Calculated properties

Q: What does PET-MAD-S 1.6 (machine-learned potential) give for Mg₂ScAl₃O₈ (space group R3̄m)?
A: The transverse acoustic velocity v_T in polycrystalline form is 5.206 km/s and the elastic-constant Debye temperature T_D is 799.3 K.

Q: What does PET-OMAD-S (machine-learned potential) give for MgScAlHfN₄ (space group P2/m)?
A: The transverse acoustic velocity v_T in polycrystalline form is 4.731 km/s and the elastic-constant Debye temperature T_D is 715.6 K.

Task: estimate the DFT-LDA result for MoCuAl₂ (space group P4/mmm).
Answer: transverse acoustic velocity v_T in polycrystalline form 3.559 km/s and elastic-constant Debye temperature T_D 496.5 K

Q: What does GGA-PBEsol give for ScAl2N3 (space group Imm2)?
A: The transverse acoustic velocity v_T in polycrystalline form is 4.658 km/s and the elastic-constant Debye temperature T_D is 685.4 K.

Q: What does PET-MAD-S 1.6 (machine-learned potential) give for Hg₆S₂TeSe₃ (space group P1)?
A: The transverse acoustic velocity v_T in polycrystalline form is 1.300 km/s and the elastic-constant Debye temperature T_D is 141.5 K.

Q: What does DFT-LDA give for Al3AsSb2 (space group P3m1)?
A: The transverse acoustic velocity v_T in polycrystalline form is 2.798 km/s and the elastic-constant Debye temperature T_D is 311.7 K.

Task: estimate the GGA-PBEsol result for ordered In₀.₇₅Al₀.₂₅Sb₀.₂₅P₀.₇₅ (space group Pm).
Answer: transverse acoustic velocity v_T in polycrystalline form 2.461 km/s and elastic-constant Debye temperature T_D 276.2 K

Q: What does PET-OMat-S (machine-learned potential) give for Ca₄Sn₆AlZn (space group P1)?
A: The transverse acoustic velocity v_T in polycrystalline form is 1.639 km/s and the elastic-constant Debye temperature T_D is 183.0 K.

Task: estimate the GGA-PBEsol result for Eu₂Bi₃ (space group Immm).
Answer: transverse acoustic velocity v_T in polycrystalline form 1.558 km/s and elastic-constant Debye temperature T_D 162.9 K

Task: estimate the SevenNet-0 (machine-learned potential) result for Sc₆Pd₃LiAg₂ (space group Immm).
Answer: transverse acoustic velocity v_T in polycrystalline form 1.427 km/s and elastic-constant Debye temperature T_D 180.7 K

Q: What does HISS give for ordered LiIn₀.₅Al₀.₅SSe (space group P1)?
A: The transverse acoustic velocity v_T in polycrystalline form is 2.420 km/s and the elastic-constant Debye temperature T_D is 284.4 K.

Q: What does HSE give for HfZr₂N (space group Immm)?
A: The transverse acoustic velocity v_T in polycrystalline form is 2.733 km/s and the elastic-constant Debye temperature T_D is 347.3 K.